DFT results

- Cu2Al3GaO8 [R-3m]: PBEsol E_f -2.1 eV/atom
- Al3PSb2 [P3m1, #156], at a pressure of 3 GPa: PET-OMAD-S (machine-learned potential) mean atomic volume 25 Å³/atom
- Ti-Nb-Mo-Ru compound TiNbMoRu [F-43m, #216]: HSE06 incompressibility 234 GPa
- ZnSn2C3N6 [C2/m, #12], at a pressure of 16 GPa: SCAN calculated minimum direct band gap 1.096 eV
- NaLi2AgI4 (sodium lithium silver iodide) [I-42m, #121], -1.5% uniaxial strain parallel to [110]: HSE06 calculated VBM–CBM gap 4.2 eV
- Ba2Ga2O5 (barium gallium oxide) [C2/m, #12]: PBEsol incompressibility 99 GPa
- Ti-Mo-Cr compound Ti2MoCr [Fm-3m, #225]: LAK (remark: not the ground state) magnetization M 0.9 μB per atom
- FeGaGe [P4/nmm]: PBEsol DOS within ~0.4 eV of EF 0.613 states/eV per atom, highest Γ-point phonon frequency of the simulation cell 306.7 1/cm
- Hf-Zr-Zn compound HfZr3Zn2 [P4mm, #99]: r2SCAN lowest q = 0 optical phonon frequency ν_opt (minus sign if imaginary) 78.11 1/cm
- Ba2LaBiO6 [C2/m]: PBEsol (remark: without LO-TO splitting) highest-frequency Γ mode without LO–TO splitting 630 1/cm
- BaS3 (barium sulfide) [Aea2, #41], +2.4% uniaxial strain parallel to [010]: PBEsol lowest q = 0 optical phonon frequency ν_opt (minus sign if imaginary) 47.03 1/cm
- wurtzite-derived Mg2PN3: HSE06 calculated minimum direct band gap 5.844 eV
- FeNi2Te3 (iron nickel telluride) [R-3c, #167]: SevenNet-0 (machine-learned potential) Voigt–Reuss–Hill shear modulus 16.84 GPa, E_VRH 47.86 GPa, highest Γ-point phonon frequency of the simulation cell 175.6 1/cm, energy of mixing ΔE_mix (reference states: FeTe and NiTe, both in space group P63/mmc) -11.04 meV/atom, polycrystalline Poisson's ratio ν (Hill average) 0.421, longitudinal sound velocity vl (polycrystalline) 3.824 km s⁻¹
- Rb2PdCl2FBr [Amm2]: PBEsol average electron effective mass 1.12 m_0
- NiGe2 (nickel germanide) [Fm-3m, #225]: LDA stiffness matrix element C44 33.11 GPa, polycrystalline Poisson's ratio ν (Hill average) 0.376, longitudinal sound velocity vl (polycrystalline) 4.781 km s⁻¹, polycrystalline shear wave velocity 2.129 km s⁻¹, θD from the mean sound velocity 290.5 K
- rock-salt PbSe [Fm-3m, #225], -3.6% uniaxial strain parallel to [111]: r2SCAN lowest q = 0 optical phonon frequency ν_opt (minus sign if imaginary) 22.70 1/cm